DFT results

Formula & Symmetry & System & Functional & Remark & Result \\
\hline
boron arsenide & F-43m, cubic & N solute atom at an As lattice site, coherent TB on (111),, rotational twin, defect charge q = 0 & HSE06 on r²SCAN geometries (VASP) & not checked against measurements & segregation energy at the site closest to the fault plane (negative = bound) 0.088 eV; segregation energy at the lowest-energy site near the fault (negative = bound) 0.003 eV \\
rearranged form of bare β-Ga2O3(010), then modified (O replaced by 2 Cl: 0.7 per nm²) & - & recoil ejection of GaCl from the surface, Ga at z_top − 0.93 Å (z_top = highest atom), GaCl kicked as one unit along the outward normal with its shared ligands, bonded to the surface via 3 Ga-O and 1 Cl-Ga, A = 1.37 nm², T = 0 K, 10.31 eV recoil, single trajectory, fragment = kicked atoms + ligands that went with them − any that came off & r²SCAN molecular dynamics & - & retarding force on the leaving fragment at 148.15 fs 0.77 eV/Å; retarding force on the leaving fragment at 193.15 fs 2.63 eV/Å \\
β-Si3N4(0001) with 6.0 OH and 6.0 NH per nm² & - & etch step (*N)2(*NH)SiF + HF(g) + HF(g) → (*N)(*NH)SiF2 + *NH + HF(g) (HF breaking the Si-N back bond (to *N), with a second HF as the proton's relay), 1.50 nm² cell & r²SCAN+rVV10 & the surface is metastable, as it has a lower form & zero-point contribution to the activation barrier measured from the adsorbed reactant -0.01 eV; ZPE correction to the coadsorption energy of both molecules before reaction 0.14 eV \\
bare Ta(110) surface & - & reaction WCl4* → WCl3* + Cl* (further dissociation; following WCl5 → WCl4* + Cl*; the grafted W is bonded to four Ta of the surface), A = 1.23 nm² per surface cell & r²SCAN+rVV10 & the starting surface has a lower form & ZPE correction to the barrier -0.01 eV \\
SnF4(001) & - & ligand transfer F* + TiCl4 → Cl* + TiFCl3, which hands Cl to a top Sn atom (originally bonded to 6 F; already with 1 Cl in place of as many F), 1.65 nm² cell & RPBE//r²SCAN+rVV10 & r2SCAN+rVV10 missed its lab check on barriers; a lower path may exist; the product has a lower form; the saddle may be that of another motion & overall barrier including desorption (largest rise from any state to a later one) 0.96 eV \\
hydroxyl-terminated monoclinic HfO2(-111) with 2.3 terminal and 2.3 bridged OH per nm² & - & band of the symmetric Si-Cl stretch of Cl bonded to Si (mixed with the Hf-O stretch of O bonded to Hf and Si; Si-Si stretch of Si bonded to three Cl and Si; the higher in wavenumber of 2 such; one mode per cell) at the reacting site after the step O-H* + Si2Cl6 → O-Si(SiCl3)Cl2* + HCl (SiCl3 = trichlorosilyl), in-plane cell area of 1.3 nm² & rev-vdW-DF2 & not checked against measurements; the product may have lower forms & infrared band strength per cell for out-of-plane polarisation 87 km/mol \\
rutile stannic oxide & P4_2/mnm, tetragonal & palladium interstitial migration, path: the lowest for long-range travel along one line, charge +2 & DFT-PBEsol & not checked against measurements & activation energy for migration 0.87 eV; migration volume ΔVm = ∂Em/∂P -0.4 Å³; rate of change of the diffusion barrier with equibiaxial tensile strain in the (001) plane -19 meV/%; strain derivative of the migration barrier for uniaxial stress along [100] (tensile strain positive) -4 meV/% \\
process MoCl5(NiPr2)(g) + e⁻ → MoCl5(g) + NiPr2⁺(g, rearranged) + 2e⁻ & - & - & B2GP-PLYP-D3(BJ)//ωB97X-D3(BJ) & not checked against measurements & thermochemical onset at 0 K 5.77 eV \\
Si3H8 adsorbed on Si-terminated MnP-type RhSi(011) (axes b < a < c) precovered with 4.4 CH2CHCH2 per nm² & - & in-plane cell area 1.58 nm² & optB88-vdW//rev-vdW-DF2 & the same calculation in rev-vdW-DF2 missed its lab check on clean surfaces & adsorbate binding energy (negative = attractive) -0.61 eV \\
rutile titania & - & zinc on the titanium site, μ_tot(q = -1) = 1 μB, μ_tot(q = -2) = 0 μB & HISS + one-dimensional multiphonon theory with HSE06 coupling & one charge is never the lowest (negative U); depends on the cell's size; other routes probably dominate; such values missed their lab check badly, and real capture can be far faster & direct MPE electron capture cross section at 300 K (initial charge -1) 1.5e-23 cm² \\
OsAl & Pm-3m, cubic & ruthenium diffusion by exchange with a vacancy, substituting for Al, as a complex with a vacant Al site & optB86b-vdW on r²SCAN geometries & the same calculation in r2SCAN missed its lab check; an upper bound & Q at fixed vacancy concentration 3.41 eV \\
non-crystalline In-Zn oxide of metal composition In:Zn = 2:1 & - & O atom (bonded to 4 In at 2.08 to 2.23 Å), pristine structure from quench run 4 & DFT-r2SCAN & such values missed their lab check; a learned potential made the glass & ¹⁷O QCC (C_Q) 1.60 MHz; asymmetry ηQ of the quadrupole coupling tensor 0.25 \\
4H-silicon carbide & - & nitrogen–sulfur defect pair (N_C–S_C), 4H polytype, charge 0, spin 1/2, on the hexagonal site of C and the quasi-cubic site of C, about Cs symmetry, nucleus: Si with 4 C at 1.88 to 1.90 Å, 2.75 Å from the atom with the most spin & DFT-HSE06 & probably depends on the cell's size; rough, as it's sensitive to the k-mesh; the isotropic part lacks core polarization & Fermi-contact hyperfine coupling a for silicon-29 -25.8 MHz; ²⁹Si anisotropic hyperfine parameter b (with A∥ = a + 2b) -1.83 MHz \\
molybdenum phosphide & P-6m2, hexagonal & freestanding (0001) thin film (t = 3.02 nm), thickness 19 atomic layers, two Mo-terminated surfaces, plus an ordered top-side H adlayer, areal density 5.5 at./nm², T = 300 K, I ∥ [11-20] & PBEsol + non-self-consistent spin-orbit coupling on rescaled r²SCAN geometries & not checked against measurements & ballistic conductance normalised to width 20.8 G₀/nm; ballistic conductance per unit cross-sectional area 0.537 ×10¹⁵ S/m²; ballistic conductance per unit area relative to bulk 0.855; conductivity relative to bulk at the same constant relaxation time 0.542; ballistic conductance relative to the clean film along the same crystal direction 0.871 \\
Cl2 adsorption on GaN(0001) covered by NH2 on 0.75 and NH3 on 0.25 of the top Ga atoms & - & 0.95 intact molecules per nm² & r²SCAN+rVV10 & the slab has an unscreened polarization field & Q_Bader(adsorbate), net -0.36 e; adsorption-induced vacuum level shift 1.39 eV \\
a single P adatom on Pd(111) & - & - & DFT-PBEsol & - & shortest adatom–Pd bond length at the saddle point of the hop with the lowest activation energy 2.16 Å; saddle-point height over the outermost atom of the clean surface, lowest-energy hopping path 1.42 Å; Bader charge in the transition state (TS) of the easiest hop 0.33 e; magnitude of the Hirshfeld atomic spin population N↑ − N↓ of the adatom at the easiest hop's saddle point 0.00 μ_B \\
hafnium mononitride & Fm-3m, cubic & free-standing [100] nanowire (d = 0.44 nm), 6-atom Hf3N3 repeat unit & DFT-r2SCAN & not checked against measurements; magnetic here, unlike the bulk, perhaps spuriously & formation energy per atom relative to the parent bulk crystal at 0 K 1.645 eV atom⁻¹; energy relative to bulk, normalised to the nominal surface area (T = 0 K) 2.54 J m-2 \\
Be-substituted polar orthorhombic ZrO2 with Be on 3.12% of cation sites and 1.56% of the O sites vacant to compensate it & - & (001)-oriented film at 0% epitaxial strain, biaxial, one Zr31BeO63 special quasirandom structure, uniform switching through the Pbcm phase, oxygen ions passing through the cation planes & HSE06 on r²SCAN+rVV10 geometries & - & calculated band-gap energy (at the transition state) 4.60 eV \\
baddeleyite (zirconium dioxide) & - & beryllium on the zirconium site, μ_tot(q = -1) = 1 μB, μ_tot(q = -2) = 0 μB & DFT-HSE06 & it has rearranged away from the named sites; one charge is never the lowest (negative U); such energies were too low in their lab check & Eem^vert (e⁻ capture, initial q = -1) 2.79 eV \\
SiH2I2* ⟶ SiHI2* + H* on a 10.1 nm⁻² F-precovered, Si-terminated PtSi(011) surface (b < a < c) & - & in-plane cell area 1.58 nm² & optB88-vdW//rev-vdW-DF2 & the same calculation in rev-vdW-DF2 missed its lab check on clean surfaces' barriers; the surface itself rearranges; the layer rearranges into a lower form than its reference; an adsorbed state may be short-lived; it may split as it lands; the layer has a lower arrangement that the search missed; counts from the reactant's rearranged layer; the top may be too high, as its layer is in a higher form than the reactant's; may include a further rebuilding of the surface & forward barrier Ea,fwd, referenced to the adsorbed reactant 0.33 eV \\
silicon & Fd-3m, cubic & vacancy-type Frank partial with interstitial W at its core,, Burgers vector 1/3⟨111⟩, line along ⟨110⟩, fault plane (111), core structure: 5/7 ring, with every atom fourfold, one defect per 15.4 Å of line & DFT-r2SCAN & not checked against measurements & (+1/0) transition level above the bulk valence band maximum for the defect in bulk material 0.12 eV \\
Ni2Al3 & P-3m1, trigonal & chromium on the nickel site & RPBE on r²SCAN geometries & not checked against measurements & defect formation energy of dissolved Cr, chemical potentials fixed by bulk Cr and bulk Ni 2.32 eV \\
net deposition reaction Mo(CO)6 (g) + 4 Si2Cl6 (g) -> MoSi2 (s) + 6 SiCl4 (g) + 6 CO (g) & - & - & RPBE//rev-vdW-DF2 & this method missed its lab check, putting depositions too far uphill & ΔE_elec of reaction 2.70 eV; thermodynamic driving force as ΔG of reaction at 200 °C, each gas at 1 bar -2.08 eV; thermodynamic driving force as ΔG of reaction at 300 °C, each gas at 1 bar -2.98 eV; thermodynamic driving force as ΔG of reaction at 400 °C, each gas at 1 bar -3.85 eV \\
the aqueous cleavage of the Si-Si bond of Si(OH)-Si at a corner of a ten-atom cage cut from silicon and capped with H, as on a (111) face (a cluster model of silicon) by water (helped by H3PO4) & - & 3 further explicit waters, etchant at 1 mol/L, associative path & LC-ωPBE-D3(BJ)/SMD//B3LYP-D4 & this method missed its lab check & Gibbs free energy of the reactant complex relative to the separated reactants at 25 °C 6.5 kJ mol⁻¹; free energy of TS1 (Si–O formation with H transfer) relative to the isolated reactants at 25 °C 91.9 kJ mol⁻¹; relative free energy ΔG of the adduct IM1 at 25 °C (separated reactants taken as zero) 96.2 kJ mol⁻¹; Gibbs free energy of the second intermediate (bond cleaved, new group on the central atom) relative to the separated reactants at 25 °C 119.2 kJ mol⁻¹; ΔG(separated reactants → product complex) at 25 °C -39.6 kJ mol⁻¹ \\
hydroxyl-covered (0001) face of alpha-Al2O3 with 15.3 bridged OH groups/nm² & - & band of the Al-O stretch of OH bonded to two Al and Hf (the higher in wavenumber of 2 such; one mode per cell) at the reacting site before the step O-H* + (O)2HfCl2* → (O)3HfCl* + HCl (earlier: HfCl4 binds at O-H and loses Cl as HCl, then the grafted group loses Cl as HCl to another O-H), in-plane cell area of 1.4 nm² & rev-vdW-DF2 & - & bond length averaged over the stretching bonds 1.828 Å \\
α-cristobalite SiO2(101) with 4.9 single silanols per nm² & - & band of the Si-O stretch of OH bonded to Si (mixed with the bend of OH bonded to Si; motion of the slab's own bonds; 9 modes per cell) at the reacting site before the step O-H* + Si(nPr)(OMe)3 → O-Si(nPr)(OMe)2* + MeOH, 1.6 nm² cell & rev-vdW-DF2 & not checked against measurements & infrared band strength per cell for out-of-plane polarisation 630 km/mol \\
non-crystalline Al2SiO5 & - & reaction Si-O + H2 → Si-H + H-O of one molecule with one Si-O bond, for the bond with the lowest-energy transition state found & r²SCAN+rVV10 & barely checked against measurements; a learned potential made the glass; probably about 0.2 eV too low, to judge by coupled cluster on molecules; the search is unsure in glasses with a metal; the attacked bond doesn't fully break & barrier height from the molecule's lowest-energy configuration adjacent to the bond 1.34 eV \\
Al-doped diamond (Fd-3m) with [Al] = 2.8×10²¹ cm⁻³ (1.56 at.% on C sites) & - & periodic charge-neutral doping, pristine r2SCAN lattice constants & DFT-r2SCAN & not checked against measurements & calculated strain-only band gap change ΔEg on doping -0.065 eV \\
Si2H6 adsorbed on Ir(111) precovered with 1.9 hfac per nm² & - & 1.61 nm² cell, hfac: hexafluoroacetylacetonate & rev-vdW-DF2 & this method missed its lab check on clean surfaces; an adsorbed state may be short-lived; only a state on top of the layer, and a chemisorbed one may have been missed; it may split as it lands & adsorbate binding energy (negative = attractive) -0.34 eV \\
the aqueous conversion of [Cr(C3H2O4)(OH)(H2O)3] (octahedral, quartet, ligand bound by 2 carboxyl O) to [Cr(C3H2O4)(OH)(H2O)4] (octahedral, quartet, ligand bound by 1 carboxyl O) & - & balanced by liquid water; ligand, in any protonation state: malonate & PBE0-D3(BJ)/SMD//B3LYP-D4 with no outer waters & not checked against measurements & ΔG° at 25 °C 34.2 kJ mol⁻¹ \\
cleavage of the Sn–O bond between Sn(OH)3 and OIn(OH)2(H2O) by OH⁻ in aqueous solution (cluster model, In/Ga/Zn/Sn oxide such as IGZO or ITO) & - & 3 extra explicit H2O, [etchant] = 1 M, hydrolysis pathway & ωB97M-V/SMD//B3LYP-D4 & this method missed its lab check; the metal has fewer neighbors than in many solids, so may react far more easily than its film; the metal may hold too few waters; ωB97M-V's barriers on metals are below measured ones; forms with a further bridge, which can be much lower, were left out & ΔG‡(25 °C, largest rise from reactants or any earlier minimum) 50.7 kJ mol⁻¹; log10(k_Eyring/s⁻¹) per bond at 25 °C with 1 mol/L etchant 3.9 \\
rhombohedral indium monoselenide & - & boron on the selenium site, Wyckoff 3a site with 3 In neighbours, mean distance 2.65 Å, under the most favourable growth conditions, Δμ_B = 0 eV and Δμ_Se = -1.31 eV relative to the elemental phases & r²SCAN+rVV10 with HSE06 band edges & the defect may not keep this charge in a larger cell; not checked against measurements & E_form at the VBM (q = +1) 3.45 eV \\